* ZrC (zirconium carbide) (Fm3̄m, cubic), vacancy-assisted cobalt migration, Zr sublattice, paired with V_Zr, rich limits at the elemental references or the onset of spontaneous vacancy formation, other compounds not considered: optB86b-vdW on r²SCAN geometries (remark: the same calculation in r2SCAN missed its lab check; a lower path may be missing; diffusion in real samples may be far faster) Ea for diffusion, equilibrium cv, Zr-rich 9.54 eV, Ea for diffusion, equilibrium cv, C-rich 8.35 eV
* WC (tungsten carbide) (P6̄m2, hexagonal), Arᵢ center, other low-energy position, Ar in place of a host C pushed off-site, Ar neighbors W ×6 and C ×8, Ar offset 0.17 Å from the nearest regular C lattice site: r2SCAN (remark: not checked against measurements; the small cell strains the interstitial, raising its energy) energy above the r2SCAN ground-state configuration (Ar coordinated by 6 W and 9 C, host C displaced from its lattice position, ZPE not included) 0.13 eV
* Au(100) + 0.7 I/nm² (adsorbed on the bare surface), simulation cell with a 1.34 nm² cross-section parallel to the surface: r²SCAN+rVV10 avg. Bader partial charge prior to modification, surface Au binding 1 added I -0.04 e, average Bader charge on surface Au atoms with 1 added I, after surface modification 0.00 e, mean d(Au–Au) of intact back bonds, pre-modification, surface Au receiving 1 added I 2.891 Å, mean Au–Au back-bond length after modification, intact back bonds of surface Au bonded to 1 added I 2.958 Å
* sapphire (alumina), C_Al–Zn_Al, charge -1, spin 1/2, about C1 symmetry, nucleus: Al with 6 O at 1.75 to 2.12 Å, 3.09 Å from the atom with the most spin: PBEsol on HSE06 geometries spin density integrated over the atom's Voronoi cell 0.009 electrons
* cubic diamond (carbon), B_C–Mg_C, charge 0, spin 1/2, about Cs symmetry, nucleus: C with 3 C at 1.48 to 1.50 Å and 1 Mg at 1.92 Å, with the most spin: HSE06 isotropic ¹³C hyperfine coupling constant 85.3 MHz, ¹³C anisotropic hyperfine parameter b (A∥ = a + 2b) 57.2 MHz, spin density integrated over the atom's Voronoi cell 0.472 electrons, s-orbital spin population in the atom's PAW sphere 0.022 electrons, integrated p spin density inside the atomic PAW sphere 0.309 electrons
* (101) surface of α-cristobalite SiO₂ with 4.9 Q³ silanols per nm², reaction Mg-O-H* + ZnEt2 → Mg-O-ZnEt* + C2H6 (next cycle's ligand exchange; following O-H* + MgCp2 → O-Mg(C5H5)* + CpH and then O-Mg(C5H5)* + H2O → O-Mg(OH)* + CpH; the grafted Mg is bonded to two O and one OH of the surface), calculated in a cell of 1.63 square nanometers: r²SCAN+rVV10 (remark: other bonds change too; the starting surface has a lower form) change in outward dipole moment per cell from the initial surface to the transition state 0.22 e Å, ε_HOMO of the product slab relative to the vacuum level after removal of any volatile product -5.99 eV, energy of the slab's lowest unoccupied state relative to the vacuum level after reaction and removal of any gas-phase product -1.37 eV, Δμ⊥ per cell after the step vs. the surface before it (positive outward, any gas product removed) 0.27 e Å
* H interstitial near the interface of SiO₂ on both c-plane faces of 4H-SiC (model no. 3), 1.4 Å into the amorphous SiO2 from interface 1, the Si face, (0001), of 4H-SiC against SiO2, bonded to 1 C at charge +1, bonded to 1 C at charge -1, Fermi level at the VBM of 4H-SiC, against H2 molecules: r2SCAN (remark: one site in one model; its rebonding leaves an atom further out short of a bond; not checked against measurements) formation energy (q = +1) -1.54 eV, formation energy (q = 0) -0.27 eV
* amorphous oxide of Ga and Zn in the atomic ratio 5:1, O atom (bonded to 3 Ga; 2.38 Å from the defect) at interstitial H (charge -1; as H on metal; nearest metals Ga at 1.6 Å, Ga at 1.7 Å, Ga at 2.8 Å, Ga at 3.0 Å and Ga at 3.1 Å): r2SCAN (remark: such values missed their lab check; a learned potential made the glass; usually not the lowest form at this charge) ¹⁷O quadrupole coupling constant (C_Q) 5.02 MHz, EFG asymmetry parameter η 0.43
* (2×1)-reconstructed Si₀.₅Ge₀.₅(100) with each dimer atom capped by a single Cl, surface Cl atom (bonded to Si of the adsorbate; 3.5 Å above the adsorbate-free surface's top heavy atom) beside reacted SiH2I2 (split into ClH2ISi (with Cl from the slab, with no bond to the surface) and I (on Ge)), at a coverage of 0.82/nm²: r²SCAN+rVV10 (remark: one random arrangement of the alloy; other products may be lower) Cl–Si(ads) bond length 2.05 Å
* gaseous OsH, name: osmium monohydride: G0W0@ωB97X-D3(BJ)//ωB97X-D3(BJ) (remark: not checked against measurements) binding energy of occupied level 1 counted down from the HOMO, degenerate levels counted once 7.5 eV, binding energy of occupied level 2 counted down from the HOMO, degenerate levels counted once 8.0 eV, binding energy of occupied level 3 counted down from the HOMO, degenerate levels counted once 9.2 eV, binding energy of occupied level 4 counted down from the HOMO, degenerate levels counted once 9.6 eV, binding energy of occupied level 5 counted down from the HOMO, degenerate levels counted once 10.3 eV, binding energy of occupied level 6 counted down from the HOMO, degenerate levels counted once 12.3 eV
* fluorinated monoclinic HfO₂(1̄11) surface with 18.3 F atoms per nm², recoil ejection of HfF from the surface, Hf at z_top − 2.72 Å (z_top = highest atom), HfF kicked as one unit along the outward normal with its shared ligands, bonded to the surface via 4 Hf-O, 3 Hf-F and 1 F-Hf, A = 1.31 nm², T = 0 K: PBEsol on r²SCAN geometries (remark: not checked against measurements) energy to remove a neutral HfF fragment to infinity without any relaxation 19.55 eV
* InP (indium phosphide), P_In center, total spin moment of 1 μB in the +1 charge state and 0 μB in the 0 charge state, with a metastable structure in the 0 charge state: DD-r²SCAN (remark: such barriers missed their lab check, and real ones can be far lower) electron capture barrier Eb (classical, CCD, initial charge state q = +1) 0.02 eV, Marcus barrier for conduction-band electron capture by the +1 charge state 0.01 eV, classical hole capture barrier at charge 0 from the configuration coordinate diagram 1.54 eV, Marcus-theory energy barrier to hole capture, initial charge 0 1.09 eV
* Ru substituting for Co at the coincidence interface of Si-terminated CoSi2(111) with Ru(0001), one solute atom per 0.86 nm², matched at 7:13 surface cells, rotated by 5.2°, Ru strained by 2% and 2%: r2SCAN (remark: not checked against measurements; an idealized interface, with no sites tried inside the Ru; the conductor would break within itself first) surface segregation energy (bulk CoSi₂ substitutional site → Ru fracture face, negative if segregation is favored) 2.07 eV
* acidic In–N hydrolysis (cluster: InCl₂(H₂O)-NH₂, model for: InN, etchant: aq. H₃O⁺), with 3 extra water molecules treated explicitly, 1 mol L⁻¹ etchant, via hydrolysis: ωB97M-V/SMD//B3LYP-D4 (remark: this method missed its lab check; includes the metal's uptake of water; the metal may hold too few waters) Gibbs energy ΔG of the post-reactive complex relative to the reactants at infinite separation (25 °C) -19.6 kJ/mol
* the transition state of the gas-phase ligand exchange Nb(CH3)3Cl2 + BH3 → NbH(CH3)2Cl2 + BH2CH3, singlet path: ωB97X-D3(BJ) r(B–C) for the bond being formed 2.50 Å, Mayer bond index for the forming B-C bond 0.13
* GaAs (gallium arsenide), As_Ga–Mg_Ga, lowest-energy configuration for each charge state: DD-r²SCAN min eig(Pij), elastic dipole tensor, q = -1, EF − E_VBM = 0 (positive for expansion) 4.7 eV, intermediate principal value of the elastic dipole tensor (positive = expansive) for charge state -1, Fermi level at the VBM 9.7 eV, P1 in the -1 charge state for EF = Ev (elastic dipole principal values ordered P1 ≥ P2 ≥ P3, positive for dilatation of the crystal) 10.6 eV
* β-Si₃N₄(0001) passivated by 6.0 NH₂ and 6.0 NH per nm², etch step (*N)2(*NH)SiF + HCl(g) → (*N)(*NH)SiClF + *NH (HCl breaking the Si-N back bond (to *N)), simulation cell with a 1.50 nm² cross-section parallel to the surface: RPBE//r²SCAN+rVV10 (remark: not checked against measurements) reaction energy from the separated reactants to the product 1.88 eV, ΔE (separated reactants → product, best site) 0.99 eV
* hydroxylated hexagonal La2O3(0001), with 10.0 OH per nm², O atom (bonded to H and C, and to La of the surface; donating an H bond to O) of intact adsorbed MeOH, coverage 0.83 per nm²: PBEsol ΔSCF on r²SCAN+rVV10 geometries (remark: its lab check passed, but had no case like this; one of several forms of this termination; the surface is metastable, as it has a lower form; the substrate's O line converged slowly; a bond of the surface opens; a little less sure, as it converged slowly) O 1s BE shift from the substrate signal 4.05 eV
* CoSi₂ (cobalt disilicide) (Fm3̄m, cubic), added S atom, having replaced one Co by kick-out, that Co pushed off its site: r²SCAN + defect scattering theory (remark: not checked against measurements; less reliable, as a host atom has left its site; probably only metastable against splitting into two defects) dilute-limit defect resistivity per at.% 21.3 μΩ cm per at.%
* amorphous multicomponent oxide with In, Ga and Zn cations in a mole ratio of 5:1:6, Zn atom (bonded to 4 O; to 5 O without the defect; 2.68 Å from the defect) at an O vacancy with one H 2.7 Å away (charge -1; as H on metal; the missing O was bonded to 2 In and 2 Zn; the metals nearest to the vacant site are In at 1.7 Å, Zn at 1.9 Å, In at 2.0 Å, Zn at 2.7 Å and Ga at 3.6 Å): r2SCAN (remark: not checked against measurements; a learned potential made the glass; it may ionize in a larger cell; metals trap two of the electrons, and in HSE06 such forms are almost never as stable as charge +1; without the cell's charged background, about 0.2 eV higher per unit of positive charge; with the core hole its sign may differ) initial-state Zn 1s binding energy relative to the average for zinc in the defect-free film 0.15 eV, Zn 1s binding energy shift in the initial-state approximation, relative to the same atom without the defect 0.12 eV
* the reaction Ru(CH3)Cp(CO)2(g) + 2 HCHO(g) → Ru(s) + 3 C2H2(g) + 4 CO(g) + 3 H2(g): r²SCAN+rVV10//rev-vdW-DF2 (remark: this method missed its lab check, putting depositions too far uphill) ΔEel for the reaction 9.99 eV, free energy change of the reaction at 200 °C, 1 bar of each gas 4.31 eV, free energy change of the reaction at 300 °C, 1 bar of each gas 3.31 eV, free energy change of the reaction at 400 °C, 1 bar of each gas 2.31 eV
* the reaction H2O* → OH* + H* on Rh(211) precovered with 1.7 (MeCp) per nm², 1.78 nm² cell: harmonic transition-state theory on optB88-vdW//rev-vdW-DF2 (remark: the same calculation in rev-vdW-DF2 missed its lab check on clean surfaces' barriers; the layer has a lower arrangement that the search missed; counts from the reactant's rearranged layer) log10 of the reverse reaction rate per site in s⁻¹ at unit coverages and 300 °C 2.0
* amorphous multicomponent oxide with In, Ga and Zn cations in a mole ratio of 4:1:1, O atom (bonded to 3 In and 1 Zn at 2.02 to 2.25 Å), quenched sample no. 5, free of defects: r2SCAN (remark: such values missed their lab check; a learned potential made the glass) ¹⁷O quadrupole coupling constant (C_Q) -1.63 MHz, EFG asymmetry parameter η 0.69
* amorphous oxide of Ga and Zn in the atomic ratio 1:2, Zn atom (bonded to 4 O; 2.49 Å from the defect) at an O vacancy (charge +2; the missing O was bonded to 1 Ga and 3 Zn; nearest metals Zn at 2.1 Å, Ga at 2.3 Å, Zn at 2.5 Å, Zn at 2.7 Å and Zn at 2.9 Å): r2SCAN (remark: such values missed their lab check; a learned potential made the glass; includes a lasting rearrangement of the glass) ⁶⁷Zn quadrupolar coupling constant C_Q 14.9 MHz, EFG asymmetry parameter η 0.62